Simulation summary

| formula | system | functional | Bader charge of the reacting Zr atom at the transition state [e] | Bader charge of the reacting Hf atom at the transition state [e] |
|---|---|---|---|---|
| hydroxylated monoclinic ZrO2(-111) facet bearing 4.5 bridging OH groups per square nanometer | reaction HfCp(OMe)3 → Hf(C5H5)(OMe)2* + OMe* (with one of the surface's OH pulled off it and onto the Hf; HfCp(OMe)3 = (cyclopentadienyl)trimethoxohafnium), 1.33 nm² cell | r2SCAN+rVV10 | 2.68 | 2.57 |